InZn5Te6 [R3m], temperature: 640 | PET-MAD | spread in axial thermal expansivity (largest minus smallest) from 300 to 640 K, by molecular dynamics with a foundation-model potential: 4.5 ppm/K